Computed values

Calculations on a near-interface Ga dangling bond backed by three N, HfO2 on GaN(0001) (0.7 Å into the GaN from interface 1, the Ga face, (0001), of GaN against HfO2, total charge 0, reaction: Ga• + H2 → Ga-H + H) with RPBE (remark: one path at one site in one model; not checked against measurements) yield a ΔE_rxn (separated reactants → separated products) of 1.33 eV.
With RPBE, we obtain for an Al dangling bond (backed by three N) near the interface of Si3N4 on the polar faces of Al0.25Ga0.75N (0.7 Å into the Al0.25Ga0.75N from interface 1, the metal face, (0001), of Al0.25Ga0.75N against Si3N4, total charge 0, reaction: Al• + H2 → Al-H + H) (remark: one path at one site in one model; not checked against measurements) a ΔE_rxn (separated reactants → separated products) of 1.24 eV.
Calculations on an As dangling bond with one As, one Ga and one In back-bond near the Al2O3/As-terminated In0.5Ga0.5As(001) interface (1.3 Å into the In0.5Ga0.5As from interface 1, the upper As-terminated (001) face of In0.5Ga0.5As against Al2O3, total charge 0, reaction: As-H + HCl → As-Cl + H2) with r2SCAN+rVV10 (remark: one path at one site in one model; not checked against measurements) yield a ΔE_rxn (separated reactants → separated products) of -0.19 eV.
Calculations on a Si dangling bond (backed by two Si and one O) near the interface of Al2O3 on Si(001) (0.6 Å into the Si from interface 2, the lower (001) face of Si against Al2O3, total charge 0, reaction: Si• + HF → Si-F + H) with HISS (remark: one path at one site in one model; an end point may not be fully relaxed; not checked against measurements) yield a ΔE_rxn (separated reactants → separated products) of -0.24 eV.
With HSE06, we obtain for a Si dangling bond (backed by two Si and one O) near the interface of SiO2 on Si(001) under 1.5% biaxial compression (0.7 Å into the Si from interface 2, total charge 0, reaction: Si• + H2 → Si-H + H) (remark: one path at one site in one model; this method missed its lab check) a ΔE_rxn (separated reactants → separated products) of 1.24 eV.